Simulation summary

amorphous gallium-zinc oxide (2:1 Ga:Zn), O atom (bonded to 2 Ga and 1 Zn; 3.49 Å from the defect) at interstitial H (charge +1; as a hydroxyl; nearest metals Zn at 2.4 Å, Zn at 2.5 Å, Ga at 2.6 Å, Zn at 2.7 Å and Ga at 3.0 Å) by LAK on r²SCAN geometries (remark: such values missed their lab check; a learned potential made the glass; includes a lasting rearrangement of the glass) → C_Q (e²qQ/h) of ¹⁷O 5.19 MHz
zinc monoxide, V_Zn–Li_Zn, charge -1, spin 1, about C1 symmetry, nucleus: Zn with 4 O at 1.95 to 1.97 Å, 1.97 Å from the atom with the most spin, the lower in isotropic coupling's size of 2 such by r²SCAN on HSE06 geometries → ⁶⁷Zn quadrupolar coupling constant CQ 6.29 MHz, integrated spin magnetization in the atom's Voronoi volume 0.015 electrons
amorphous indium-zinc oxide (1:1 In:Zn), O atom (bonded to 2 In and 2 Zn; 3.62 Å from the defect) at an O vacancy with one H 2.0 Å away (charge -1; as H on metal; the missing O was bonded to 3 In and 1 Zn; the metals nearest to the vacant site are Zn at 1.5 Å, In at 2.0 Å, In at 2.3 Å, In at 2.8 Å and In at 3.0 Å) by HSE06 on r²SCAN geometries (remark: such values missed their lab check; a learned potential made the glass; it may ionize in a larger cell; metals trap two of the electrons, and in HSE06 such forms are almost never as stable as charge +1) → C_Q (e²qQ/h) of ¹⁷O 4.55 MHz
wurtzite Al0.75Sc0.25N with O on 6.25% of the anion sites and compensating vacancies on 2.08% of the cation sites, (0001) film at 0% biaxial strain, one quasi-random Al35Sc12N45O3 cell, lowest unconstrained path found for polarization reversal in 48 formula units by GGA-PBEsol (remark: not checked against measurements) → polarisation switching barrier 69.0 meV per formula unit
BN (F-43m), La on B's site, charge +2 by HSE06 (remark: from a small supercell, whose images affect the defect strongly) → shortest La–N interatomic distance 1.87 Å, radial force constant of the shortest La–N pair 28.1 eV/Å², La–N distance (2nd to 4th nearest N atoms) 2.03 Å, radial force constant kr between La and each of the 2nd to 4th closest neighbouring N atoms 21.1 eV/Å²
Al(C2H5)2Cp adsorbed on Al-terminated NiAl(100) by RPBE//rev-vdW-DF2 (remark: the same calculation in rev-vdW-DF2 missed its lab check; an adsorbate's ring lies on the surface, and has nearly left its metal) → formation energy (against Al(C2H5)2Cp(g)) -1.11 eV, E_f [reference phases: Al(s), CH4(g), H2(g)] 8.63 eV
Σ67 (972)[-111] symmetric tilt grain boundary in bcc Mo by r²SCAN (remark: not checked against measurements) → work of separation relative to the crystal's relaxed free surfaces 4.40 J/m², bulk W_sep on the GB planes 6.42 J/m²
Si2H6/hydroxylated bixbyite In2O3(111), bridging OH density 3.4 nm⁻², associative (non-dissociative) adsorption at 0.56 nm⁻² by r²SCAN+rVV10 (remark: at best metastable, as a reacted form is lower in r2SCAN+rVV10; a bond of the surface opens) → shortest adsorbate–surface Si–O distance 1.84 Å, largest-magnitude change in Si-Si bond length on adsorption (signed) 0.098 Å, largest Si-H bond length change, adsorbed minus free molecule 0.051 Å
amorphous In-Ga oxide (In:Ga = 1:5), Ga atom (bonded to 5 O; 3.25 Å from the defect) at interstitial H (charge -1; as H on metal; nearest metals Ga at 1.6 Å, In at 2.3 Å, Ga at 3.0 Å, In at 3.1 Å and Ga at 3.2 Å) by r²SCAN (remark: such values missed their lab check; a learned potential made the glass; usually not the lowest form at this charge; the sign means little, as η is near 1) → C_Q(⁷¹Ga) -8.0 MHz, asymmetry ηQ of the quadrupole coupling tensor 0.93
free-standing (100) slab of polar orthorhombic (Pca21) Hf0.5Zr0.5O2 with 6 cation layers, P ∥ c, alternating Hf/Zr planes, 1 O_ads (peroxo) per face per 26 Å² by HSE06 on r²SCAN+rVV10 geometries (remark: not checked against measurements; the bare film is only metastable) → ΔE_rxn for bare film + O2 → surface peroxide, per O added (negative if exothermic) 0.246 eV, shift in bulk-based ionization potential from the bare-slab value (averaged over both surfaces) -0.13 eV
amorphous indium-zinc oxide (2:1 In:Zn), O atom (bonded to 2 In and 2 Zn; 2.86 Å from the defect) at an O vacancy (charge +2; the missing O was bonded to 1 In and 3 Zn; nearest metals Zn at 1.8 Å, Zn at 2.0 Å, In at 2.7 Å, Zn at 2.7 Å and In at 3.3 Å) by r²SCAN (remark: not checked against measurements; a learned potential made the glass; without the cell's charged background, about 0.2 eV higher per unit of positive charge; with the core hole its sign may differ) → O 1s XPS binding energy shift (initial-state approximation) referenced to the mean of all O sites in the defect-free film 0.44 eV, change in the atom's initial-state O 1s binding energy on introducing the defect 0.21 eV
amorphous gallium-zinc oxide (1:2 Ga:Zn), Zn atom (bonded to 4 O; 2.87 Å from the defect) at interstitial H (charge +1; as a hydroxyl; nearest metals Ga at 2.2 Å, Ga at 2.4 Å, Zn at 2.5 Å, Zn at 2.7 Å and Zn at 2.9 Å) by r²SCAN (remark: not checked against measurements; a learned potential made the glass; without the cell's charged background, about 0.2 eV higher per unit of positive charge; with the core hole its sign may differ) → Zn 1s XPS binding energy shift (initial-state approximation) referenced to the mean of all Zn sites in the defect-free film 0.21 eV, change in the atom's initial-state Zn 1s binding energy on introducing the defect 0.23 eV
H-covered InN(000-1) surface, reaction AlCH3(g) + H* → AlH(CH3)* (insertion in a surface bond) at a surface N atom, 3/4 ML H, 1.30 nm² supercell by transition-state theory on rev-vdW-DF2//r²SCAN+rVV10 (remark: not checked against measurements) → log10(k/s⁻¹) from the adsorbed state at 400 °C 0.4, log10(k/s⁻¹) from the adsorbed state at 550 °C 2.5, log10(k/s⁻¹) from the adsorbed state at 700 °C 4.1
the reaction AlH2(N(CH3)3)* → AlH2* + N(CH3)3* on D023-ZrAl3(110) by non-spin-polarized r²SCAN+rVV10//rev-vdW-DF2 (remark: the same calculation in rev-vdW-DF2 missed its lab check; these minima needn't be the lowest) → forward barrier height from the neighboring reactant-side minimum to the saddle point 0.765 eV, Ea,rev from the local minimum directly following the TS 0.423 eV
indium monophosphide, Ga_P center, charge 0, spin 1, about C3v symmetry, nucleus: In with 4 P at 2.55 to 2.56 Å, 6.55 Å from the atom with the most spin, mean of 3 alike by HSE06 (remark: the ground state is unsure) → integrated spin magnetization in the atom's Voronoi volume 0.007 electrons, PAW-sphere s spin population of the atom 0.001 electrons, net p-electron spin within the atom's projector augmented-wave sphere 0.006 electrons, d contribution to the site's PAW-sphere spin magnetisation 0.002 electrons
α-cristobalite SiO2(101) surface with 4.9 single silanol groups per nm², C atom (in C9H24N3O3Zr; bonded to 2 H, N and C; one of 2 alike) of the adsorbed product of the step O-Zr(NEtMe)3* + O3 → O-Zr(NEtMe)2(NMeCHMe-OOOH)* (earlier: Zr(NEtMe)4 binds at O-H and loses NEtMe as HNEtMe), surface coverage 0.61 nm⁻² by PBEsol ΔSCF on r²SCAN+rVV10 geometries (remark: its lab check passed, but had no case like this; the product may have lower forms) → BE(C 1s) relative to E_vac of the surface prior to adsorption (single-line experimental calibration) 290.72 eV
bare ZrN(100), ordered monolayer of the phosphonic acid C4H11O3P (R-PO(OH)2 → RPO3H* + ½ H2, R = butyl) by BEEF-vdW on rev-vdW-DF2 geometries (remark: not checked against measurements; a small difference, which magnifies errors) → ΔE per added molecule (3.18 → 3.82 molecules/nm², ΔE < 0 favorable) -3.3 eV, ΔE per added molecule (3.82 → 4.77 molecules/nm², ΔE < 0 favorable) -3.9 eV
Zn at the Ir(111)/TaN(0001) coincidence interface with Ta-terminated WC-type TaN, A = 1.02 nm² per solute, coincidence lattice of 16:13 surface meshes, azimuthal rotation 13.9°, TaN strained by 2.7% and 2.7% by r²SCAN (remark: this method missed its lab check; an idealized interface, with no sites tried inside the TaN; the host has moments that may be an artifact; the conductor would break within itself first) → change in ideal work of separation per segregant atom, Rice-Wang thermodynamic model, segregant on the Ir fracture surface (negative if embrittling) -0.55 eV, change in work of separation per unit area (solute on the Ir fracture surface) -0.09 J/m²
amorphous multicomponent oxide with In, Ga and Zn cations in a mole ratio of 2:1:2, Zn atom (neighbours O at 1.94, 1.97, 1.98 and 2.00 Å; nearest metal Ga at 3.00 Å; 2.6 Å from the defect) at interstitial H (charge +1; as a hydroxyl; nearest metals Ga at 2.5 Å, Ga at 2.5 Å, Zn at 2.6 Å, In at 2.7 Å and In at 2.7 Å) by LAK ΔSCF on r²SCAN geometries (remark: not checked against measurements; a learned potential made the glass; includes a lasting rearrangement of the glass; without the cell's charged background, about 0.2 eV higher per unit of positive charge) → Zn 2p core-level shift (CLS) from the mean Zn binding energy in the pristine film -0.12 eV
insertion reaction Ta(CH3)3Cl2 + GeH2 → Ta(GeH2Cl)(CH3)3Cl in the gas phase by collision theory for hard spheres 5 Å across (remark: not checked against measurements; no saddle was found, and the real rate may be far lower; may be far slower at low pressure) → base-10 logarithm of an upper limit to the limiting high-pressure rate constant k∞ in cm³ molecule⁻¹ s⁻¹ at 100 °C -9.5, base-10 logarithm of an upper limit to the limiting high-pressure rate constant k∞ in cm³ molecule⁻¹ s⁻¹ at 200 °C -9.5, base-10 logarithm of an upper limit to the limiting high-pressure rate constant k∞ in cm³ molecule⁻¹ s⁻¹ at 300 °C -9.5, base-10 logarithm of an upper limit to the limiting high-pressure rate constant k∞ in cm³ molecule⁻¹ s⁻¹ at 400 °C -9.4
dissociation of Ir(acac)3* into Ir(acac)2* and acac* on Ir(111) with 11.2 preadsorbed Al atoms per nm², 1.61 nm² cell, acac: acetylacetonate by harmonic transition-state theory on RPBE//rev-vdW-DF2 (remark: the surface itself rearranges; the layer rearranges into a higher form than its reference, and a lower one may exist; the search may have missed a lower arrangement of the layer; DFT didn't follow the whole path; may be too fast, as any rise to the separated fragments isn't counted) → common logarithm of the reaction probability per molecule striking the surface from the gas at 300 °C -16.8
clean Ge(100)-p(2×2) surface with asymmetric dimers, Si atom (in SiH3; bonded to 3 H, and to Ge of the surface) of reacted SiH3Cl (split into SiH3 (on Ge) and Cl (on Ge)), surface coverage 0.78 nm⁻² by r²SCAN ΔSCF on r²SCAN+rVV10 geometries (remark: its lab check passed, but had no case like this; other products may be lower) → BE(Si 2p3/2) relative to E_vac of the surface prior to adsorption (single-line experimental calibration) 104.89 eV
aqueous-phase oxidation of Si(GeH3)(OH)2-GeH3 (a cluster representing SiGe) at the Si-Ge bond by the HO2⁻ ion, 1 M etchant, +6 explicit H2O, multi-step oxidation by LC-ωPBE-D3(BJ)/SMD//B3LYP-D4 (remark: this method missed its lab check; the change with temperature is unreliable; ωB97M-V's barriers for Ge and SiGe are far above those from measured etch rates) → log₁₀(k_TST/s⁻¹) per bond (80 °C, [etchant] = 1 M) 3.6
A-type lanthanum sesquioxide, V_O–Hf_La, defect charge: -2, total spin: 3/2, site: O, coordination: 4 La, mean distance: 2.39 Å, approx. point group: C3v by r²SCAN on HSE06 geometries (remark: the ground state is unsure) → total spin population on the Hf atoms 0.21 electrons, total spin population on the La atoms 1.87 electrons, total spin population on the O atoms 0.91 electrons
a Si vacancy near the interface of HfO2 on Si(001), 1.6 Å into the Si from interface 2, the lower (001) face of Si against HfO2, at a site bonded to 4 Si, Fermi level at the VBM of Si, against Si by HISS (remark: one site in one model; includes a wider rearrangement of the stack; a charge may be bound only by the small cell; not checked against measurements) → E^f (q = -1) 3.68 eV
single Au adatom on the Zn(0001) surface by r²SCAN+rVV10 (remark: this method missed its lab check on metal adatoms) → E_ads (vs. isolated atom, negative = bound) -2.839 eV
gas-phase dissociative ionization e⁻ + VEt3(OH) → VEt3 + OH⁺ + 2 e⁻ by r²SCAN-D4//ωB97X-D3(BJ) (remark: not checked against measurements) → Eth (thermochemical, 0 K) 17.45 eV
amorphous In-Ga-Zn oxide (In:Ga:Zn = 2:1:1), O atom (bonded to 3 In and 1 Zn; 3.41 Å from the defect) at an O vacancy (charge 0; the missing O was bonded to 2 In, 1 Ga and 1 Zn; nearest metals Ga at 2.2 Å, Zn at 2.2 Å, In at 2.3 Å, In at 2.6 Å and In at 3.0 Å) by HSE06 on r²SCAN geometries (remark: such values missed their lab check; a learned potential made the glass; includes a lasting rearrangement of the glass) → C_Q (e²qQ/h) of ¹⁷O 1.72 MHz
α-quartz GeO2 (P3121), Ce on Ge's site by r²SCAN with HSE06 band edges (remark: less sure for a partly filled d or f shell; the host's gap may be too narrow; not checked against measurements) → (-1/0) acceptor level above the valence band 4.85 eV, (-1/0) acceptor level below the conduction band 0.64 eV
bare W(110), C atom (bonded to 2 H and 2 C; one of 2 alike) of intact adsorbed trimethyl(pyrrolidino)silane, coverage 0.88 per nm² by RPBE ΔSCF on r²SCAN+rVV10 geometries (remark: not checked against measurements) → core-level C 1s binding-energy shift (relative to C bonded to 2 H and 2 C in gaseous SiMe3(NC4H8), after adding the adsorbate-free surface's work function) -0.18 eV
thermal ALD of Rh on Rh(211) using CpRh(butadiene) followed by O2, doses: 10 Pa for 2 s then 100 Pa for 10 s, with 5 s purges by a mean-field microkinetic model on optB88-vdW//rev-vdW-DF2 (worse than guessing on published processes) (remark: this model missed its lab check; every site acts as a step edge in the model; the precursor already loosens a ligand as it lands; the model has no sink for the precursor's carbon, so any that stays limits growth; no sign that the precursor is stable; crowding rests on a rough rule; saturation is unsure, as dense layers rebuild the surface) → ALD window upper limit (scan range 50–400 °C) 400 °C
amorphous InGaZnO4 loaded with 1.7 nm⁻² HF, starting from the bare surface, recoil ejection of F from the surface, single trajectory, F bonded to 1 surface Ga atom and 0.36 Å lower than the highest atom, given 6.48 eV of kinetic energy along the outward normal, 1.16 nm² supercell, T = 0 K by r²SCAN molecular dynamics (remark: a learned potential made the glass) → out-of-plane kinetic energy of the fluorine atom at 6.85 fs 5.34 eV, out-of-plane kinetic energy of the fluorine atom at 14.69 fs 3.77 eV, out-of-plane kinetic energy of the fluorine atom at 23.61 fs 2.60 eV, out-of-plane kinetic energy of the fluorine atom at 34.11 fs 1.86 eV, out-of-plane kinetic energy of the fluorine atom at 46.11 fs 1.44 eV, out-of-plane kinetic energy of the fluorine atom at 59.61 fs 1.18 eV